DFT results

With r2SCAN+rVV10, we obtain for anatase-phase TiO2 with 1 Dy substituted for Ti and 1 H inserted interstitially in a cell of 8 formula units (lowest arrangement found, stress-free, space group P1) (remark: not checked against measurements) an effective number of nearest neighbors around Dy of 5.8, a maximum displacement of dysprosium atoms from their ideal sites of 0.07 angstrom, a maximum displacement of oxygen atoms from their ideal sites of 0.80 angstrom, a mean distance between hydrogen and its coordinating neighbours of 0.973 angstrom, a smallest nearest-neighbor distance around H of 0.973 angstrom and an effective number of nearest neighbors around H of 1.